Calculated properties

Calculations on the (010) face of MoPt2-type WPt2 (thickness t = 9.9 Å) with r2SCAN meta-GGA yield a surface energy σ of 3.1 J m⁻².

Calculations on Sc2TiRu3Si3 (Amm2) with MACE-MPA-0 (machine-learned potential) (remark: without LO-TO splitting) yield a top zone-centre optical mode of 394 cm⁻¹.